compound; symmetry; method; refractive index for 589 nm light polarised normal to the c axis; refractive index along the c axis at 589 nm
CaMgZn2H8; P-3; r2SCAN shifted to the HSE06 gap; 2.02; 1.98
Rb4LaCe3Se8; R-3m; r2SCAN+rVV10 shifted to the HSE06 gap; 2.16; 2.05